DFT results

According to HSE12s, a 2D sheet of Mo2S2SeTe has a spectral absorptance of the suspended film at a wavelength of 589 nm of 4.646 % and a spectral absorptance of the suspended film at a wavelength of 193 nm of 15.60 %.